tetragonal ZrTaRu2 in P4/mmm, tetragonal
functional: DFT (r2SCAN)
volume: 16.4 Å³ per atom